Computed values

Q: What does r2SCAN on r2SCAN+rVV10 geometries give for one NH3 molecule in borophosphosilicate glass with three B and two P to 14 Si (modelled as Si28B6P4O75) (at one cell's bottleneck, in a ring of 9 Si, 1 B, 2 P and 12 O atoms, centred 2.25 Å from the nearest atom of the undisturbed glass, closest contact H to O 2.10 Å) (remark: not checked against measurements; the glass is a bond-switching model; the barrier is only a lower bound for its path; a lower path may be missing)?
A: The percolation barrier for permeation through the glass, measured from the free gas is 0.33 eV and the diffusion barrier (highest point on the lowest-barrier path through the glass, relative to the lowest-energy site) is 1.55 eV.

Q: What does rev-vdW-DF2//r2SCAN+rVV10 give for the reaction O-H* + O-TaCl4* → (O)2TaCl3* + HCl (later ligand exchange; following O-H* + TaCl5 → O-TaCl4* + HCl; the grafted Ta is bonded to one O of the surface; one surface proton has also moved) on amorphous Ta2O5 with 4.7 OH per nm² (1.27 nm² cell) (remark: not checked against measurements; may be largely strain; one patch of a glass that a learned potential made)?
A: The overall reaction energy, products separated is 0.49 eV and the reaction energy to the adsorbed products, before desorption is 0.46 eV.

Q: What does HSE give for Al on Si's site next to Au on Si's site in diamond cubic Si (Fd-3m) (in its lowest form at each charge) (remark: the spin is unsure)?
A: The CTL (0/-1) referenced to the valence band edge, cell volume changed hydrostatically by -1.5% is 0.583 eV, the CTL (0/-1) referenced to the valence band edge, cell volume changed hydrostatically by +1.5% is 0.599 eV, the charge transition level ε(0/-1) relative to the VBM at -2% biaxial strain in the (001) plane, most favorable defect orientation is 0.373 eV, the charge transition level ε(0/-1) relative to the VBM at +2% biaxial strain in the (001) plane, most favorable defect orientation is 0.357 eV, the Fermi level above E$_{V}$ at which the stable charge state changes between 0 and -1, for the lowest-energy defect orientation at -1% strain under uniaxial stress along [110] is 0.491 eV and the Fermi level above E$_{V}$ at which the stable charge state changes between 0 and -1, for the lowest-energy defect orientation at +1% strain under uniaxial stress along [110] is 0.496 eV.

Task: estimate the PBEsol ΔSCF on r2SCAN geometries result for the Hf-Zr pair (Hf$_\text{La}$–Zr$_\text{La}$) in hexagonal lanthanum oxide (P-3m1) (charge 0, on the O site with 4 La at 2.37 to 2.45 Å, atom: Zr with 5 O at 2.08 to 2.18 Å, part of the defect) (remark: such values missed their lab check, which had only other elements).
Answer: Zr 3d core-level shift with respect to Zr_La in the +1 charge state -1.39 eV

Task: estimate the rev-vdW-DF2 result for OH adsorbed on a PtSi(011) slab (axes b < a < c), Si-terminated and precovered with 7.6 O per nm² (1.58 nm² surface supercell) (remark: this method missed its lab check on clean surfaces; the surface itself rearranges; the layer rearranges into a lower form than its reference; may include a further rebuilding of the surface).
Answer: formation energy referenced to gas-phase H$_{2}$O and H$_{2}$ -1.12 eV and adsorption energy penalty vs. the clean surface (positive = weaker binding) 0.35 eV

Task: estimate the HISS result for the W-vacancy pair (W$_\text{Hf}$–Vac$_\text{O}$) in monoclinic hafnium oxide (P2$_{1}$/c) (occupying the O(3 Hf, mean 2.08 Å) site, net magnetization 2 μB in charge state +2 and 1 μB in charge state +1, metastable configuration in charge states +2 and +1) (remark: such values missed their lab check).
Answer: vertical emission energy for radiative electron capture at charge state +2 1.43 eV and vertical photoionization energy for electron emission from charge state +1 3.55 eV

Task: estimate the HSE result for N on the B site (N$_\text{B}$) in cubic boron nitride (charge +1, spin 1/2, about C3v symmetry, nucleus: N with 3 N at 1.46 Å, part of the defect, 2.03 Å from the atom with the most spin).
Answer: nitrogen-14 hyperfine interaction tensor eigenvalue closest to zero 110 MHz, intermediate-magnitude principal value of the ¹⁴N hyperfine tensor 110 MHz, largest-magnitude principal value of the ¹⁴N hyperfine tensor 167 MHz and core spin-polarisation contribution to the ¹⁴N Fermi contact term -18.0 MHz

Task: estimate the optB86b-vdW on r2SCAN geometries result for Ir diffusion via vacancies in cubic cobalt disilicide (CoSi$_{2}$) (Fm-3m) (Ir substituting for Si together with an Si vacancy as the initial state, whose lowest-energy solute-vacancy complex places Ir on an Co site) (remark: the same calculation in r2SCAN missed its lab check; an upper bound; a lower path may be missing).
Answer: activation energy of diffusion at a fixed vacancy concentration 1.57 eV

Q: What does HSE give for Au on Si's site near the interface of pseudomorphic Si0.75Ge0.25 on Si(001) (interface 1, 2.1 Å into Si$_{0.75}$Ge$_{0.25}$, 4×Si coordination) (remark: one site in one model)?
A: The vertical CTL from q = 0 to q = -1 with respect to the Si$_{0.75}$Ge$_{0.25}$ VBM is 0.48 eV, the reorganisation energy released in charge state -1 after vertical charge transition from 0 is 0.12 eV, the vertical CTL from q = -1 to q = 0 with respect to the Si$_{0.75}$Ge$_{0.25}$ VBM is 0.23 eV, the reorganisation energy released in charge state 0 after vertical charge transition from -1 is 0.13 eV and the ΔQ (0/-1) is 1.8 amu^½ Å.

Task: estimate the r²SCAN result for Ag replacing In (Ag$_\text{In}$) in bixbyite indium oxide (Ia-3) (6-coordinate In site, mean In–O bond length 2.19 Å, spin-only moments 1 μB (charge +1) and 0 μB (charge 0), charge +1 in a higher-lying local minimum) (remark: the host also self-traps holes; such energies were too low in their lab check).
Answer: vertical photoionization energy for hole emission from charge state +1 1.08 eV

Task: estimate the r²SCAN result for an O atom (bonded to 1 Ga and 2 Zn; 2.77 Å from the defect) at interstitial H (charge +1; as a hydroxyl; nearest metals Zn at 2.4 Å, Zn at 2.4 Å, Zn at 2.4 Å, Ga at 2.6 Å and Zn at 2.8 Å) in a-GaZnO (Ga:Zn = 1:2) (remark: such values missed their lab check; a learned potential made the glass; includes a lasting rearrangement of the glass).
Answer: ¹⁷O C_Q 5.38 MHz and asymmetry parameter η of the electric field gradient tensor 0.53

Q: What does G0W0@ωB97X-D3(BJ)//ωB97X-D3(BJ) give for gaseous 2-C4F6 (name: hexafluoro-2-butyne) (remark: not checked against measurements)?
A: The E$_{B}$ of occupied level 13 (numbered from the HOMO, degenerate levels grouped) is 39.0 eV.

Task: estimate the HSE result for a vacancy of Ga in zinc-blende GaP (F-43m) (net spin 1 μB at charge -2 and 0 μB at charge -3) (remark: such values missed their lab check).
Answer: spectral width of the emission at T = 0 K (e⁻ capture, initial q = -2) 0.19 eV and emission bandwidth at 0 K for hole capture by a center of charge -3 0.13 eV

Task: estimate the HSE result for a Si dangling bond back-bonded to three O atoms near the SiO$_{2}$/Si(110) interface (4.3 Å into the amorphous SiO2 from interface 2, total charge 0, reaction: Si• + HF → Si-F + H) (remark: one path at one site in one model; may include a change elsewhere in the stack; not checked against measurements).
Answer: reaction energy referenced to isolated reactants, with the products fully separated -0.96 eV

Task: estimate the rev-vdW-DF2//r2SCAN+rVV10 result for the reaction TiCl2* → TiCl* + Cl* (further dissociation; following TiCl4 → TiCl3* + Cl* and then TiCl3* → TiCl2* + Cl*; the grafted Ti is bonded to four Co of the surface) on bare Co(0001) facet (surface cell area 0.84 nm²) (remark: not checked against measurements).
Answer: reaction energy 0.55 eV

Task: estimate the RPBE//rev-vdW-DF2 result for HI adsorbed on an IrSi(011) slab (axes b < a < c), Si-terminated and precovered with 8.9 I per nm² (1.57 nm² surface supercell) (remark: the same calculation in rev-vdW-DF2 missed its lab check on clean surfaces).
Answer: adsorption energy E$_{ads}$ (negative = bound) 0.11 eV